DFT results

## cubic MgTl$_{2}$ZnF$_{6}$ (Fm$\bar{3}$m, cubic), $\mathrm{Cu_{Zn}}$ center, sublattice concentration 1/4
B3PW91 results
remark: doubtful
calculated largest energy gap near the Fermi level: 2.897 eV

## tetragonal Ag$_{2}$GaBO$_{4}$ (I$\bar{4}$, tetragonal), (100)-oriented surface, 4.8 Å thick film
HSE06 results
calculated band gap: 2.30 eV

## tetragonal YGa$_{6}$ (P4/nbm, tetragonal), (101)-oriented surface, 9.2 Å thick film
HSE06 results
DOS near E$_{F}$ (about ±0.2 eV): 0.297 states/eV per atom

## orthorhombic ZnIn$_{2}$Se$_{2}$S$_{2}$ (Cmm2, orthorhombic)
HSE06 results
electron effective mass: 0.18 m_0

## tetragonal Ti$_{4}$CO (I4$_{1}$md, tetragonal)
SOGGA results
remark: doubtful: it includes the strain energy of another functional's geometry
E$_{form}$: -1.35 eV atom⁻¹

## hexagonal Y$_{3}$RuIn$_{3}$Ge$_{2}$ (P$\bar{6}$2m, hexagonal), (10$\bar{1}$0)-oriented surface, 12.5 Å thick film
PBEsol results
E$_{vac}$ − E$_{F}$: 3.31 eV

## monoclinic CsKAcBiTe$_{4}$ (P2/m, monoclinic)
MACE-MPA-0 (machine-learned potential) results
bulk modulus B$_{0}$: 24 GPa

## monoclinic AgHg$_{2}$InS$_{4}$ (Cm, monoclinic), (010)-oriented surface, 10.3 Å thick film
HSE06 results
ionization potential: 6.24 eV

## rhombohedral Al$_{6}$C$_{3}$N$_{2}$ (R$\bar{3}$m, rhombohedral), $\mathrm{Pt_{Al}}$ center (next to 1 C and 3 N), sublattice concentration 1/24
r2SCAN+rVV10 results
remark: doubtful: the moment doesn't fit the electron count, so bands are partly filled on this k-mesh
net magnetic moment of the simulation cell (spin only): 2.125 μB
highest spin moment of any atom: 0.782 μB

## Hf4AuGaN2 (P-6m2)
r²SCAN results
E$_{form}$: -1.20 eV atom⁻¹

## tetragonal YPtCuGa$_{2}$ (P4/nmm, tetragonal), $\mathrm{Pd_{Pt}}$ center, sublattice concentration 1/6
r²SCAN results
energy of substitution: 0.58 eV

## TaSe2 (Cm), Si substituting for Se (site 1 of 2), 1 in 24
r2SCAN+D3(BJ) results
lattice parameter a: 6.004 Å
unit cell dimension b: 3.472 Å
c lattice constant: 6.717 Å
mean dopant-site bond length (CN = 3): 2.505 Å
ΔV/V (per-atom volumes): 0.905 %